* SrLaFeTiO6 in F-43m, lattice parameters set to BaLaFeTiO6 values: DFT-PBEsol density of states within about 0.2 eV of the Fermi level 0.407 states/eV per atom, spin polarisation near the Fermi level -99.90 %, largest spin moment on one atom 0.941 μB
* VWCN in Pmn2_1: DFT (LDA) density of states within about 0.2 eV of the Fermi level 0.149 states/eV per atom
* LaZn2 in Imma, P = 2 GPa: DFT-PBEsol density of states within about 0.2 eV of the Fermi level 0.707 states/eV per atom
* Ge5As3 in Pm-3m: DFT-PBEsol density of states within about 0.2 eV of the Fermi level 0.507 states/eV per atom
* WMoC in R3m: DFT-PBEsol density of states within about 0.2 eV of the Fermi level 0.485 states/eV per atom, mean Fermi velocity 5.866 10⁵ m/s, Drude plasma energy (mean over directions) 6.234 eV, Drude plasma energy (in the basal plane) 6.654 eV, Drude plasma energy (along c) 5.296 eV, resistivity times mean free path, ρλ (mean over directions) 8.315 10⁻¹⁶ Ω m²
* SiSn in Pmma: PBE+SOC (remark: doubtful: the k-mesh, or the interpolation on it, may be too coarse) density of states within about 0.2 eV of the Fermi level 0.378 states/eV per atom, mean Fermi velocity 10.05 10⁵ m/s
* Ge2SiC in P-4m2, +2% equibiaxial strain in (001): GFN1-xTB (tight binding) density of states within about 0.2 eV of the Fermi level 0.083 states/eV per atom, energy relative to the unstrained cell 6.753 meV/atom, mean in-plane stress, positive in tension 2.965 GPa
* γ-Nb4N3, +3% biaxial strain parallel to (100), zero out-of-plane strain: DFT-PBEsol density of states within about 0.2 eV of the Fermi level 0.436 states/eV per atom, energy relative to the unstrained cell 46.04 meV/atom, mean in-plane stress, positive in tension 19.51 GPa